First-principles data

Crystal, Case, Method, Remark, Result
amorphous phase of In-Ga-Zn-O with 1:1:4 cation stoichiometry, "O atom (bonded to 1 Ga and 3 Zn; 2.87 Å from the defect) at an O vacancy (charge 0; the missing O was bonded to 2 Ga and 2 Zn; nearest metals Ga at 1.5 Å, Ga at 1.6 Å, Zn at 2.5 Å, Zn at 2.8 Å and Zn at 3.3 Å)", r2SCAN, such values missed their lab check; a learned potential made the glass; includes a lasting rearrangement of the glass, ¹⁷O quadrupole coupling C_Q (eQV_zz/h) 1.21 MHz; η_Q 0.50
bare Mo(110), "band of the Mo-O stretch of O bonded to C and three Mo (mixed with the skeletal bend at Mo bonded to 10 Mo and O; the lower in wavenumber of 2 such; one mode per cell) at the reacting site before the step OMe* + H* → MeOH (earlier: MeOH dissociates at a bond to H), 1.1 nm² cell", rev-vdW-DF2, -, average length of the stretching bonds 2.223 Å
vapor-phase conversion of PtF₆ and Al(CH₃)₂Cl into PtClF₅ and Al(CH₃)₂F by exchange of ligands, -, ωB97X-D3(BJ), -, "d(Pt-F) for the reacting bond of reactant 1 1.82 Å; Mayer bond order (MBO) of the reactive Pt–F bond in the first reactant 0.93; Pt partial charge in the first reactant (Hirshfeld scheme) 1.05 e; bond distance d(Al–Cl) (reactant 2, reacting bond) 2.11 Å; Al–Cl Mayer bond order in the second reactant (reacting bond) 1.14; Hirshfeld charge of the aluminum atom in the second reactant 0.58 e"
unmodified WO₃(001) in the monoclinic phase, "ordered monolayer of the phosphonic acid C11H23O3P (R-PO(OH)2 → RPO3H* + H*, R = undec-10-enyl, H* on a surface anion), surface density 3.69 molecules per nm², 2 in each cell", rev-vdW-DF2, "protons moved, so the layer isn't quite the equation's product", number of tail bonds in the gauche conformation 0 per cell; mean number of surface anchoring bonds 1 per molecule; bond length ⟨r(O_mol–W_surf)⟩ 2.17 Å